| formula | case | functional | bond length from Ti to the ligand's phenolic O [Å] | bond length from Ti to the ligand's carbonyl O [Å] | shortest Ti–O(hydroxide) distance [Å] | greatest titanium–oxygen distance to coordinated OH⁻ [Å] | distance between titanium and the coordinated water oxygen [Å] |
|---|---|---|---|---|---|---|---|
| [Ti(C6H5O3)(OH)3(H2O)] (solvent: water) | distorted octahedral, singlet, ligand bound by 1 carbonyl O and 1 phenolic O; ligand, in any protonation state: maltolate | B3LYP-D4/C-PCM with no outer waters | 1.988 | 2.150 | 1.851 | 1.858 | 2.297 |